Computed values

Calculations on SrMg<sub>2</sub>Sb<sub>2</sub> (space group P-3m1) with r²SCAN yield a computed widest DOS gap near the Fermi level E<sub>F</sub> of 1.328 eV and a computed energy separation between the highest filled and lowest empty states of 1.328 eV.
With HSEsol, we obtain for Mg<sub>3</sub>S<sub>2</sub>Se (space group P3m1) a computed widest DOS gap near the Fermi level E<sub>F</sub> of 3.639 eV and a computed energy separation between the highest filled and lowest empty states of 3.639 eV.
Calculations on In<sub>2</sub>Sc<sub>2</sub>Cd<sub>2</sub>O<sub>7</sub>N (space group Pm) (middle pair) with GGA-PBE yield a computed widest DOS gap near the Fermi level E<sub>F</sub> of 0.456 eV and a computed energy separation between the highest filled and lowest empty states of 0.456 eV.
With HSE, we obtain for the neutral tin vacancy in SnO<sub>2</sub> (space group I-42d) (24 atoms/cell) a computed widest DOS gap near the Fermi level E<sub>F</sub> of 2.438 eV, a computed energy separation between the highest filled and lowest empty states of 2.438 eV, a total spin moment m<sub>s</sub> of the cell of 4 μB and a largest single-site spin moment (m<sub>max</sub>) of 0.880 μB. As measured, undoped SnO2 (P42/mnm) has a band gap of 3.5 eV (approximate).